Q: What does r2SCAN give for the neutral Si vacancy (next to 2 Mo, 5 Si and 3 W) in W2MoSi6 (C2/m, No. 12) (27-atom cell)?
A: The N(E) within ~0.4 eV of E_F is 0.333 states/eV per atom.